DFT results

SrLa₃Pd₈ (R3m) was studied in r²SCAN, where its avg. Bader vol. (Sr) equals 17.2 Å^3, its avg. Bader vol. (La) equals 21.2 Å^3 and its avg. Bader vol. (Pd) equals 19.9 Å^3.
Na₄Au₂AsP (Amm2) was studied in r²SCAN, where its electron effective mass m* equals 0.19 m0.
HfZrRu (I4mm) was studied in r²SCAN, where its Hf-5d N(EF) per eV per Hf atom equals 0.80, its Zr-4d N(EF) per eV per Zr atom equals 0.87 and its Ru-4d N(EF) per eV per Ru atom equals 0.58.
Within r²SCAN, Y₆Ni₂₀P₁₃ (P6̄) is found to have a nearest-neighbour Ni–P distance of 2.13 Å and a nearest-neighbour Y–P distance of 2.83 Å.